Simulation summary

gaseous Pd(Me-amd)2 (Me-amd: N,N'-dimethylacetamidinato) was studied in PBE0-D3(BJ), where its central-atom-to-ligand Pd-N distance equals 2.036 angstrom, its intrinsic atomic orbital charge on the central Pd equals 0.66 e and its net atomic charge of the central palladium atom by Bader partitioning equals 0.73 e.